First-principles data

SrSn3Se4 (R-3m, No. 166), (01-18) surface | band alignment in G0W0 (on r²SCAN's bands) | quasiparticle ionisation energy (IE) from G_0W_0: 4.36 eV | electron affinity χ of the lowest-energy surface from G_0W_0: 3.74 eV
Sr2Ga3Ge (Fmmm, No. 69) | r2SCAN meta-GGA | formation enthalpy: -0.65 eV atom⁻¹
HfTaN (P4/nmm, No. 129), temperature: 1600 | PET-MAD, by classical dynamics | average coefficient of linear thermal expansion between 300 K and 1600 K from MD simulations using a universal machine-learning potential: 8.0 ppm/°C
Y15MnGe16O56 (Cm, No. 8) | r2SCAN meta-GGA (remark: the magnetic order is undecided) | total magnetic moment per atom: 0.05 μB/atom
TlYW2O8 (C2/c, No. 15) | r2SCAN meta-GGA | formation enthalpy: -2.59 eV atom⁻¹
SrPd6HgBi4 (P-1), (10-1) surface | r2SCAN meta-GGA | work function φ: 3.58 eV
huntite-type SmAl3(BO3)4 | r2SCAN meta-GGA | mean atomic volume: 9.1 Å^3/atom
Zr2Fe3Ir (R-3m, No. 166), (01-15) surface, slab: large | RPBE | ΔE_ads(CO) at the RPBE level: -2.232 eV
Ta2NbAlB8 (P6/mmm) | r2SCAN meta-GGA | formation enthalpy: -0.54 eV atom⁻¹
Mg2Zr3O8 (C2/m, No. 12) | r2SCAN meta-GGA | mean atomic volume: 12.9 Å^3/atom
Li2BaTe2 (I4/mmm, No. 139) | r2SCAN meta-GGA | K0: 31 GPa
YRhGa (Pnma, No. 62), (010) surface | RPA, on RPBE's structures | oxygen adsorption energy in the random phase approximation: -2.14 eV
MgZn4S5 (I-4) | r²SCAN+rVV10 | volumetric mass density: 3.72 g/cm3 | formation energy with respect to competing phases: 19 meV per atom | atomisation energy per atom: 3.48 eV atom⁻¹
inverse spinel Zn2SnO4 (Imma, No. 74) | the study of doping limits (r²SCAN+rVV10, against HSE06's band edges) | E_CBM − E_pin for n-type doping: -0.583 eV | p-type pinning level E_pin − E_VBM: 1.20 eV
La2MgTiO6 (P21/c), neutral O vacancy | r2SCAN meta-GGA | net moment change per monovacancy (ΔM_vac): 0.00 Bohr magnetons
PtSi (P4/nmm, No. 129) | r2SCAN meta-GGA | lowest formation energy of an AB + BA antisite defect pair: 2.47 eV
BaPb2H2(CO3)2 (R-3m, No. 166) | r²SCAN+rVV10 | volumetric mass density: 6.17 g/cm3 | formation energy with respect to competing phases: 136 meV per atom | atomisation energy per atom: 4.98 eV atom⁻¹
Pd5Au2Sb (I4/mmm) | r2SCAN meta-GGA | mean atomic volume: 16.2 Å^3/atom
NaAg7Cr8Hf8S32 (Fmm2, No. 42) | r2SCAN meta-GGA | formation enthalpy: -1.22 eV atom⁻¹
Y2NiRh (Amm2) | r2SCAN meta-GGA | calculated band gap: 0.00 eV
Bi2O2(SO4) (C2/c, No. 15), substitutional chromium impurity at the bismuth site | the study of a defect (r²SCAN, against HSE06's band edges) | ΔHf of the defect at EF = E_VBM + Eg/2 in its most favorable growth limit: 1.54 eV
KYHgSe3 (Cmcm), (010) surface | r²SCAN+rVV10 | E_vac − E_CBM (semilocal DFT): 1.73 eV | IE (semilocal DFT): 3.43 eV
Ca3GeSi2O9 (P-1), (001) surface | r2SCAN meta-GGA | ionization energy: 6.11 eV
Pr2Mo3O12 (C2/c) | r2SCAN meta-GGA | formation enthalpy: -2.70 eV atom⁻¹